Computed values

Calculations on Ca2Zn6Al (P-3m1) with r²SCAN+rVV10 yield a V/N of 18.2 A^3/atom.

Calculations on Ba$_{2}$ZnS$_{3}$ (Pnma, No. 62) with derived from HSE06, and from the study of self-trapping (r²SCAN+rVV10, with the carrier's self-interaction removed), with any spin-orbit correction yield a computed energy gap, corrected for any spin-orbit coupling, minus the depth of the self-trapped hole (STH) state measured from the VBM of 2.44 eV.

Calculations on SrZnBi2(1 1 8) (#139) with r²SCAN+rVV10 yield a specific surface energy of 0.65 J m-2.

With r²SCAN+rVV10, we obtain for interstitial Cl in GaGe2Sb (I-42d) an effective volume of one added chlorine atom of 33.6 Å3 and a Δμ$_{tot}$ of the cell upon incorporation of a single Cl atom of 0.00 μ_B.

Calculations on Hf$_{5}$Ge$_{2}$Si$_{2}$ (Cmce, No. 64) with DFT-r2SCAN yield a computed band gap of 0.00 eV.

With DFT-r2SCAN, we obtain for CrB-type tantalum monoboride (001) a specific surface energy of 3.62 J m-2.

With DFT-HSE06, we obtain for SrP3 (C2/m) a net magnetization of 0.00 μB/atom.

With DFT-r2SCAN, we obtain for the (11-20) surface of Zr3Pd4 (R-3) a specific surface energy of 1.64 J m-2.

Calculations on the (211) surface of alpha-Ta5Si3 (I4/mcm) with DFT-r2SCAN yield a specific surface energy of 2.80 J m-2.

Calculations on MoZn$_{7}$ (Fm$\bar{3}$m, No. 225) with DFT-PBEsol yield a ρ of 8.16 g/cm^3, a signed distance to the hull of all other phases (positive above) of 13 meV per atom and a DOS at the Fermi level of 0.31 per eV per atom.

With DFT-r2SCAN, we obtain for A15 Mo$_{3}$Al (210) a specific surface energy of 3.03 J m-2.

With DFT-HSE06, we obtain for BaNd2NiO5 (Immm) (remark: 4f levels left out) a computed band gap of 3.48 eV.